Relaxed structures from a DFT study of La substituting for Hf at the (011) twin boundary in monoclinic HfO2

They can include metastable forms and reference structures, such as a clean host or a free molecule. Learned potentials proposed many of the starting structures, and made any amorphous part.

A periodic cell (Hf107LaO216, charge -1), relaxed in r2SCAN:
324
Lattice="9.3556 -7.3571 0 5.9847 7.3571 0 -0.0218 0.1695 32.8333" pbc="T T T"
O 4.691 -2.224 0.412
O 9.805 -2.224 0.411
O 5.562 5.133 0.413
O 1.768 0.68 0.725
O 6.883 0.68 0.723
O 11.995 0.68 0.725
Hf 7.757 -5.274 0.77
O 7.07 -3.165 0.753
O 12.184 -3.165 0.752
Hf 3.517 2.083 0.768
Hf 8.63 2.084 0.768
O 7.942 4.192 0.752
Hf 3.064 -1.137 0.953
Hf 8.178 -1.136 0.952
Hf 13.291 -1.137 0.953
O 9.486 -4.693 1.612
O 5.245 2.665 1.609
O 10.358 2.665 1.612
O 4.048 0.357 1.988
O 9.161 0.357 1.988
O 14.274 0.356 1.989
Hf 5.516 -3.056 2.262
Hf 10.629 -3.055 2.26
Hf 6.387 4.302 2.262
O 6.556 -1.131 2.491
O 11.669 -1.13 2.493
O 7.427 6.227 2.492
Hf 0.801 0.903 2.645
Hf 5.918 0.904 2.643
Hf 11.029 0.904 2.647
O 6.655 -4.914 2.656
O 2.413 2.444 2.655
O 7.527 2.444 2.655
O 3.739 -2.173 2.764
O 8.853 -2.173 2.763
O 4.61 5.183 2.765
O 9.08 -5.684 4.201
O 4.843 1.678 4.196
O 9.953 1.675 4.201
O 6.148 -2.997 4.282
O 11.26 -2.997 4.281
O 7.017 4.361 4.282
Hf 2.633 -1.5 4.353
Hf 7.748 -1.501 4.351
Hf 12.861 -1.5 4.353
O 1.969 0.535 4.435
O 7.086 0.536 4.434
O 12.198 0.536 4.438
Hf 7.29 -4.863 4.713
Hf 3.05 2.492 4.707
Hf 8.161 2.496 4.711
O 4.381 -0.913 5.241
O 9.493 -0.911 5.243
O 5.249 6.444 5.247
O 8.432 -3.267 5.323
O 4.184 4.089 5.328
O 9.302 4.09 5.324
Hf 5.513 0.661 5.942
Hf 9.75 -6.697 5.95
Hf 10.623 0.664 5.951
O 10.833 -4.758 6.192
Hf 5.084 -2.709 6.215
Hf 10.201 -2.71 6.208
O 6.59 2.602 6.193
O 11.703 2.603 6.196
Hf 5.953 4.646 6.219
O 6.653 -1.227 6.312
O 11.765 -1.222 6.314
O 7.523 6.13 6.312
O 7.985 -5.817 6.503
O 3.74 1.525 6.486
O 8.858 1.541 6.502
O 3.944 -2.06 7.779
O 9.062 -2.051 7.774
O 4.817 5.306 7.783
O 1.036 0.697 7.961
O 6.165 0.701 7.952
O 11.26 0.707 7.963
Hf 6.841 -5.165 8.085
O 6.213 -3.118 8.083
O 11.325 -3.12 8.075
Hf 2.611 2.189 8.069
Hf 7.723 2.198 8.082
O 7.085 4.237 8.081
Hf 2.178 -1.181 8.342
Hf 7.298 -1.181 8.341
Hf 12.403 -1.183 8.342
O 4.399 2.749 8.895
O 8.611 -4.609 8.955
O 3.318 0.394 9.023
O 8.42 0.395 9.047
O 13.528 0.385 9.036
O 9.489 2.751 8.956
Hf 4.647 -3.01 9.585
Hf 9.76 -3.011 9.569
Hf 5.513 4.342 9.587
O 5.727 -1.057 9.845
O 10.841 -1.039 9.839
O 6.586 6.286 9.835
Hf 9.283 -6.383 9.94
Hf 5.077 0.988 9.908
O 10.893 -4.884 9.968
Hf 10.163 0.992 9.955
O 6.666 2.49 10
O 11.766 2.485 10
O 7.964 -2.202 10.077
O 13.06 -2.228 10.087
O 8.834 5.161 10.084
O 4.02 1.73 11.442
O 8.158 -5.704 11.506
O 9.056 1.69 11.535
O 5.281 -2.968 11.629
O 10.422 -2.934 11.589
Hf 6.905 -1.415 11.647
Hf 12.009 -1.398 11.649
O 6.142 4.39 11.641
Hf 7.765 5.946 11.65
O 1.118 0.606 11.736
O 6.275 0.618 11.784
O 11.355 0.633 11.784
Hf 2.186 2.518 11.976
Hf 6.41 -4.807 12.052
Hf 7.269 2.561 12.059
O 8.776 -0.851 12.248
O 3.663 -0.884 12.284
O 13.881 -0.871 12.255
O 7.552 -3.15 12.707
O 8.418 4.195 12.719
O 12.631 -3.187 12.778
Hf 8.86 -6.709 13.348
Hf 4.676 0.62 13.298
Hf 9.717 0.644 13.343
O 9.915 -4.681 13.404
Hf 4.188 -2.603 13.525
Hf 9.333 -2.594 13.47
O 11.025 -1.141 13.543
O 6.778 6.179 13.546
O 5.909 -1.198 13.561
O 2.942 1.467 13.622
O 5.72 2.649 13.588
O 10.854 2.648 13.566
Hf 5.029 4.795 13.55
O 7.246 -5.605 13.9
O 8.107 1.746 13.903
O 8.596 -0.821 14.707
O 13.722 -0.805 14.673
O 3.528 -0.947 14.811
O 5.291 -2.95 15.334
O 10.333 -2.751 15.33
La 2.055 2.549 15.322
O 6.178 4.44 15.342
Hf 6.789 -1.313 15.387
Hf 11.879 -1.231 15.386
Hf 7.018 2.511 15.381
Hf 12.141 2.516 15.378
Hf 7.619 6.052 15.377
O 0.536 0.576 15.464
O 5.781 0.69 15.47
O 10.891 0.715 15.465
O 3.658 4.371 15.644
O 7.771 -3.164 15.683
O 8.632 4.151 15.676
O 8.16 1.662 16.857
O 13.274 1.67 16.859
O 3.089 1.559 17.046
Hf 4.104 -2.797 17.113
Hf 9.25 -2.8 17.147
O 5.723 -1.323 17.204
O 10.834 -1.271 17.229
Hf 5.029 4.594 17.165
O 6.618 6.048 17.233
O 5.799 2.612 17.272
O 10.9 2.611 17.269
Hf 8.964 -6.722 17.382
O 9.975 -4.761 17.389
Hf 4.747 0.586 17.439
Hf 9.807 0.619 17.393
O 8.353 -0.967 17.64
O 3.293 -0.989 17.741
O 13.492 -0.942 17.667
O 7.692 -3.351 18.403
O 3.438 4.013 18.354
O 8.567 3.991 18.403
Hf 6.468 -4.913 18.725
Hf 7.338 2.445 18.732
Hf 2.244 2.426 18.761
Hf 6.863 -1.525 19.041
Hf 11.981 -1.493 19.039
O 1.116 0.53 18.98
O 6.256 0.532 18.966
O 11.336 0.555 18.951
Hf 7.745 5.848 19.06
O 5.304 -2.96 19.165
O 10.431 -2.928 19.175
O 6.176 4.397 19.171
O 8.086 -6.064 19.275
O 3.896 1.3 19.336
O 8.975 1.293 19.251
O 3.04 -1.863 20.606
O 8.157 -1.855 20.587
O 13.264 -1.871 20.587
Hf 9.333 -6.376 20.829
O 10.914 -4.921 20.774
Hf 10.212 0.987 20.83
O 6.679 2.438 20.763
O 11.785 2.436 20.759
O 10.89 -1.023 20.949
Hf 5.115 0.978 20.869
O 5.774 -1.043 20.955
O 6.64 6.317 20.962
Hf 4.664 -2.991 21.156
Hf 9.779 -2.988 21.153
Hf 5.534 4.366 21.165
O 8.539 -4.538 21.578
O 4.309 2.817 21.614
O 9.409 2.815 21.574
O 3.467 0.437 21.996
O 8.57 0.444 21.959
O 13.681 0.441 21.964
Hf 2.228 -1.104 22.404
Hf 7.346 -1.107 22.397
Hf 12.453 -1.104 22.395
O 6.234 -3.065 22.628
O 11.345 -3.06 22.629
O 7.102 4.291 22.636
Hf 6.897 -5.09 22.693
Hf 2.652 2.265 22.704
Hf 7.773 2.269 22.699
O 1.093 0.802 22.824
O 6.221 0.803 22.834
O 11.319 0.807 22.819
O 3.862 -2.216 22.996
O 8.981 -2.203 22.987
O 4.738 5.161 22.992
O 8.137 -5.489 24.259
O 3.897 1.87 24.27
O 9.013 1.872 24.261
O 6.671 -1.151 24.432
O 11.785 -1.145 24.43
O 7.541 6.208 24.436
Hf 5.109 -2.606 24.527
Hf 10.224 -2.603 24.525
Hf 5.98 4.752 24.529
O 10.884 -4.631 24.621
O 6.642 2.725 24.627
O 11.755 2.725 24.622
Hf 9.777 -6.59 24.831
Hf 5.536 0.767 24.837
Hf 10.652 0.768 24.83
O 4.308 -0.781 25.28
O 9.421 -0.779 25.276
O 14.535 -0.78 25.282
O 8.59 -3.154 25.676
O 4.347 4.203 25.682
O 9.463 4.202 25.685
Hf 7.347 -4.701 26.068
Hf 3.104 2.656 26.071
Hf 8.219 2.656 26.071
O 1.987 0.699 26.295
O 7.102 0.697 26.296
O 12.215 0.698 26.294
Hf 2.662 -1.318 26.389
Hf 7.776 -1.319 26.386
Hf 12.889 -1.318 26.388
O 6.209 -2.779 26.485
O 11.32 -2.778 26.483
O 7.079 4.579 26.486
O 8.955 -5.844 26.662
O 4.712 1.51 26.668
O 9.826 1.509 26.662
O 3.899 -1.6 27.982
O 9.011 -1.602 27.98
O 4.769 5.756 27.982
O 6.699 -4.744 28.077
O 2.457 2.615 28.079
O 7.571 2.613 28.079
Hf 0.901 1.17 28.174
Hf 6.016 1.169 28.176
Hf 11.128 1.17 28.173
O 1.522 -0.883 28.282
O 6.636 -0.884 28.282
O 11.749 -0.884 28.281
Hf 5.526 -2.773 28.484
Hf 10.639 -2.773 28.483
Hf 6.397 4.585 28.485
O 9.425 -4.342 28.848
O 5.184 3.015 28.849
O 10.297 3.015 28.847
O 8.818 -6.724 29.637
O 4.577 0.633 29.641
O 9.689 0.633 29.637
Hf 3.047 -0.954 29.839
Hf 8.16 -0.955 29.837
Hf 13.273 -0.954 29.838
O 7.073 -2.928 29.938
O 12.186 -2.927 29.938
O 7.944 4.43 29.938
O 2.078 0.943 29.988
O 7.192 0.942 29.989
O 12.304 0.943 29.988
Hf 7.842 -4.897 30.065
Hf 3.599 2.46 30.065
Hf 8.713 2.46 30.066
O 9.788 -2.021 30.349
O 4.674 -2.022 30.35
O 5.545 5.337 30.35
O 9.22 -4.53 31.598
O 4.976 2.827 31.6
O 10.09 2.827 31.6
O 1.899 -1.04 31.724
O 7.013 -1.04 31.724
O 12.126 -1.04 31.724
Hf 0.881 0.958 31.733
Hf 5.994 0.959 31.732
Hf 11.108 0.958 31.733
O 6.601 -4.758 31.801
Hf 5.806 -2.838 31.819
Hf 10.919 -2.838 31.818
O 2.358 2.599 31.8
O 7.471 2.599 31.8
Hf 6.677 4.519 31.819
O 4.121 0.519 32.359
O 9.235 0.519 32.358
O 14.348 0.52 32.359

A periodic cell (Hf107LaO216, charge -1), relaxed in r2SCAN:
324
Lattice="9.3556 -7.3571 0 5.9847 7.3571 0 -0.0218 0.1695 32.8333" pbc="T T T"
O 9.65 -6.734 0.209
O 5.408 0.624 0.208
O 10.521 0.623 0.207
O 5.96 -1.951 1.093
O 11.073 -1.952 1.092
O 6.831 5.405 1.092
Hf 9.029 -4.999 1.45
O 8.339 -2.891 1.429
O 3.039 0.95 1.406
O 13.267 0.95 1.406
O 8.154 0.951 1.407
Hf 9.901 2.358 1.45
O 4.097 4.467 1.429
O 9.21 4.467 1.429
Hf 4.785 2.358 1.45
Hf 4.336 -0.863 1.637
Hf 9.45 -0.864 1.637
Hf 14.563 -0.863 1.637
O 5.648 -4.42 2.291
O 10.761 -4.421 2.291
O 6.519 2.936 2.289
O 9.564 -6.728 2.672
O 5.322 0.63 2.671
O 10.436 0.63 2.671
Hf 6.795 -2.783 2.945
Hf 11.908 -2.783 2.945
Hf 7.666 4.574 2.945
O 2.72 -0.857 3.179
O 7.833 -0.857 3.179
O 12.947 -0.857 3.179
O 7.931 -4.642 3.34
Hf 2.078 1.176 3.331
Hf 7.192 1.176 3.331
Hf 12.306 1.176 3.331
O 3.689 2.715 3.34
O 8.803 2.716 3.34
O 5.018 -1.9 3.447
O 10.132 -1.9 3.447
O 5.889 5.457 3.447
O 10.366 -5.414 4.889
O 6.124 1.944 4.889
O 11.237 1.943 4.889
O 7.434 -2.725 4.967
O 12.547 -2.726 4.967
Hf 3.921 -1.229 5.041
Hf 9.035 -1.229 5.042
Hf 14.148 -1.229 5.042
O 8.305 4.632 4.967
O 3.256 0.807 5.125
O 8.369 0.807 5.125
O 13.483 0.808 5.125
Hf 8.576 -4.59 5.399
Hf 4.334 2.767 5.399
Hf 9.447 2.767 5.399
O 5.667 -0.64 5.937
O 10.78 -0.64 5.938
O 6.538 6.717 5.937
O 4.607 -2.996 6.01
O 9.72 -2.996 6.01
O 5.478 4.361 6.011
Hf 1.689 0.932 6.642
Hf 6.803 0.932 6.642
Hf 11.917 0.933 6.642
O 7.011 -4.485 6.886
Hf 6.376 -2.441 6.906
Hf 11.489 -2.441 6.907
O 2.769 2.872 6.886
O 7.883 2.872 6.886
Hf 7.247 4.916 6.907
O 2.829 -0.958 7.006
O 7.943 -0.957 7.006
O 13.056 -0.957 7.006
O 9.282 -5.542 7.192
O 5.039 1.814 7.191
O 10.153 1.815 7.192
O 5.243 -1.794 8.471
O 10.356 -1.795 8.473
O 6.114 5.564 8.472
O 2.34 0.971 8.656
O 7.455 0.971 8.655
O 12.568 0.972 8.656
Hf 8.15 -4.898 8.779
O 7.512 -2.853 8.781
O 12.625 -2.853 8.78
Hf 3.907 2.46 8.778
Hf 9.021 2.459 8.778
O 8.382 4.503 8.781
Hf 3.481 -0.912 9.038
Hf 8.595 -0.913 9.038
Hf 13.708 -0.912 9.038
O 8.859 -6.698 9.728
O 9.919 -4.342 9.658
O 4.618 0.659 9.725
O 9.732 0.659 9.726
O 5.679 3.014 9.653
O 10.791 3.015 9.657
Hf 5.95 -2.745 10.284
Hf 11.065 -2.746 10.286
Hf 6.82 4.61 10.285
O 1.912 -0.791 10.541
O 7.029 -0.789 10.543
O 12.14 -0.788 10.543
Hf 1.247 1.248 10.645
Hf 6.362 1.246 10.642
Hf 11.475 1.249 10.644
O 7.09 -4.617 10.698
O 2.848 2.741 10.694
O 7.962 2.737 10.697
O 4.158 -1.923 10.772
O 9.273 -1.924 10.775
O 5.026 5.431 10.771
O 9.501 -5.436 12.218
O 5.263 1.92 12.212
O 10.369 1.915 12.216
O 6.599 -2.7 12.324
O 11.707 -2.698 12.328
O 7.465 4.652 12.325
Hf 3.089 -1.156 12.351
Hf 8.21 -1.157 12.353
Hf 13.32 -1.156 12.351
O 2.444 0.878 12.483
O 7.56 0.875 12.493
O 12.675 0.879 12.49
Hf 7.732 -4.547 12.737
Hf 3.488 2.808 12.736
Hf 8.596 2.807 12.737
O 4.965 -0.613 12.986
O 10.08 -0.612 12.993
O 5.84 6.746 12.976
O 8.889 -2.916 13.375
O 4.643 4.44 13.362
O 9.757 4.437 13.36
Hf 0.83 0.875 14.04
Hf 5.936 0.88 14.04
Hf 11.059 0.882 14.039
O 6.18 -4.446 14.234
O 11.287 -4.44 14.244
Hf 5.492 -2.338 14.237
O 7.047 2.905 14.249
Hf 6.359 5.03 14.247
Hf 10.613 -2.333 14.252
O 2.139 -0.932 14.26
O 7.249 -0.944 14.266
O 12.363 -0.927 14.272
O 4.295 1.962 14.544
O 8.562 -5.377 14.581
O 9.44 1.986 14.574
O 4.897 -0.592 15.444
O 9.991 -0.579 15.447
O 5.751 6.785 15.42
Hf 7.424 -4.616 16.019
O 6.665 -2.692 16.029
O 11.8 -2.675 16.042
Hf 3.164 2.717 16.021
Hf 8.312 2.749 16.015
O 7.563 4.68 16.013
Hf 8.132 -1.05 16.096
Hf 3.019 -1.031 16.112
Hf 13.243 -1.027 16.115
O 1.984 0.935 16.096
O 7.159 0.938 16.102
O 12.204 0.969 16.114
O 4.065 -2.912 16.184
O 9.182 -2.884 16.21
O 4.961 4.5 16.178
O 4.454 1.907 17.336
O 8.544 -5.358 17.519
O 9.445 1.97 17.5
Hf 6.291 4.866 17.74
O 11.21 -4.525 17.819
Hf 5.383 -2.555 17.752
Hf 10.535 -2.552 17.781
O 1.8 -1.014 17.84
O 6.149 -4.505 17.913
O 6.918 -1.056 17.856
O 12.032 -1.006 17.853
O 7.037 2.863 17.922
Hf 5.99 0.828 17.959
Hf 0.816 0.9 18.021
Hf 11.057 0.885 18.015
O 4.356 -0.751 18.092
O 14.624 -0.621 18.097
O 9.529 -0.709 18.181
O 8.938 -3.077 19.009
O 9.813 4.263 18.998
O 4.783 4.48 18.984
Hf 7.688 -4.626 19.378
Hf 8.578 2.703 19.376
La 3.59 2.676 19.512
O 2.196 0.691 19.646
O 7.596 0.807 19.567
O 12.57 0.834 19.581
Hf 2.986 -1.248 19.677
Hf 8.112 -1.24 19.672
Hf 13.216 -1.184 19.675
O 6.546 -2.686 19.802
O 11.619 -2.558 19.838
O 7.445 4.682 19.807
O 9.27 -5.827 19.906
O 5.187 1.069 19.858
O 10.22 1.546 19.884
O 4.249 -1.602 21.229
O 9.364 -1.568 21.234
O 5.153 5.832 21.23
O 6.986 -4.654 21.408
O 7.863 2.7 21.405
Hf 1.121 1.219 21.509
Hf 6.344 1.199 21.472
Hf 11.423 1.249 21.481
O 6.992 -0.786 21.597
O 12.113 -0.74 21.621
O 2.593 2.699 21.611
O 1.858 -0.793 21.656
Hf 5.872 -2.728 21.799
Hf 10.958 -2.727 21.822
Hf 6.735 4.629 21.789
O 5.382 3.065 21.982
O 9.622 -4.248 22.169
O 10.601 3.084 22.21
O 4.678 0.708 22.626
O 9.777 0.709 22.613
O 8.909 -6.659 22.695
Hf 13.65 -0.853 23.059
Hf 3.435 -0.843 23.056
Hf 8.552 -0.839 23.052
O 7.426 -2.79 23.289
O 12.555 -2.778 23.289
Hf 3.853 2.525 23.344
O 8.296 4.54 23.277
Hf 8.089 -4.816 23.368
Hf 8.986 2.531 23.352
O 2.325 1.037 23.518
O 7.421 1.071 23.472
O 12.518 1.081 23.485
O 5.067 -1.96 23.638
O 10.176 -1.953 23.649
O 5.905 5.317 23.634
O 9.367 -5.193 24.919
O 10.229 2.142 24.916
O 5.144 2.174 24.895
O 2.769 -0.914 25.096
O 7.885 -0.877 25.089
O 12.998 -0.876 25.097
Hf 6.32 -2.332 25.18
Hf 11.442 -2.336 25.188
Hf 7.188 5.004 25.174
O 6.986 -4.358 25.292
O 2.752 2.995 25.276
O 7.864 2.988 25.285
Hf 1.634 1.027 25.494
Hf 6.755 1.036 25.49
Hf 11.867 1.037 25.495
O 5.513 -0.507 25.919
O 10.633 -0.51 25.928
O 6.378 6.839 25.899
O 4.699 -2.888 26.344
O 9.817 -2.884 26.352
O 5.574 4.47 26.361
Hf 8.57 -4.429 26.731
Hf 4.329 2.923 26.721
Hf 9.439 2.923 26.732
O 3.207 0.962 26.944
Hf 3.881 -1.057 27.046
O 8.321 0.965 26.955
O 13.437 0.967 26.956
O 7.431 -2.503 27.146
O 12.543 -2.506 27.143
Hf 9 -1.05 27.053
Hf 14.113 -1.051 27.051
O 8.298 4.841 27.149
O 10.171 -5.589 27.33
O 5.932 1.771 27.32
O 11.048 1.777 27.327
O 5.13 -1.338 28.64
O 10.244 -1.334 28.644
O 6.006 6.03 28.641
O 7.928 -4.471 28.743
O 3.686 2.882 28.733
O 8.801 2.879 28.743
Hf 2.131 1.439 28.835
Hf 7.243 1.438 28.836
Hf 12.359 1.44 28.837
O 2.757 -0.613 28.944
O 7.871 -0.613 28.95
O 12.984 -0.614 28.948
Hf 11.873 -2.506 29.15
Hf 6.76 -2.505 29.151
Hf 7.63 4.851 29.15
O 5.544 -4.073 29.512
O 10.658 -4.074 29.51
O 6.412 3.283 29.505
O 0.691 0.901 30.296
O 5.8 0.899 30.289
O 10.916 0.9 30.294
Hf 4.288 -0.683 30.496
Hf 9.401 -0.682 30.501
Hf 14.515 -0.681 30.499
O 8.312 -2.66 30.606
O 4.069 4.695 30.602
O 9.182 4.696 30.603
Hf 9.086 -4.627 30.737
O 3.309 1.218 30.657
O 8.421 1.217 30.659
O 13.537 1.218 30.658
Hf 4.844 2.728 30.735
Hf 9.956 2.728 30.737
O 5.915 -1.751 31.02
O 11.029 -1.753 31.02
O 6.785 5.604 31.02
O 10.476 -4.261 32.266
O 6.235 3.095 32.261
O 11.347 3.096 32.266
O 3.154 -0.767 32.392
O 8.268 -0.767 32.395
O 13.382 -0.767 32.392
Hf 2.145 1.232 32.418
Hf 7.259 1.233 32.42
Hf 12.372 1.232 32.419
O 7.86 -4.485 32.483
Hf 7.061 -2.563 32.49
Hf 12.176 -2.563 32.49
O 3.618 2.872 32.482
O 8.732 2.873 32.483
Hf 7.934 4.795 32.489
